First-principles data

According to vdW-DF-cx, the (110) CoRuSi2 surface (P4/mmm) (film 4.1 angstroms in thickness) (remark: doubtful: it includes the strain energy of another functional's geometry) has a γ_surf of 1.92 J m⁻².
According to rev-vdW-DF2, a two-dimensional structure of Mo4SSe7 (R3m) (layer count 1) (remark: doubtful) has an ionization potential of 5.56 eV.
At the PBEsol level, v_Cd^× (site 5 of 5) in Cd5SSe6Zn2 (R3m) (42-atom supercell, elemental reference states) shows an E_f of 3.15 eV.
According to revPBE, AlGa2B3N3P3 (P31m) has a volume of 12.2 Å³/atom.
At the LDA level, P_N in a sheet of BrNZr (1 of 8 replaced) shows a substitutional energy of 3.55 eV.
According to LDA, Se substituting for P in zinc-blende AlP (F-43m) (1 in 27) (remark: doubtful: it includes the strain energy of another functional's geometry) has a substitutional energy of 0.37 eV.
According to PBE, the (11-20) SeSn2Te surface (R-3m) (film 8.6 angstroms in thickness) has an ionization potential of 4.49 eV.
According to PBE+D3(BJ), a two-dimensional structure of CdS2Sn (R3m) (2 monolayers) (remark: doubtful) has an ionization potential of 4.86 eV.